With r²SCAN+rVV10, we obtain for NaNbO2F2 (#7) (without spin polarization) an E_form of -3.08 eV per atom.